DFT-r2SCAN run on FeLiSe2 in #33 finished: volume per atom = 23.2 Å^3/atom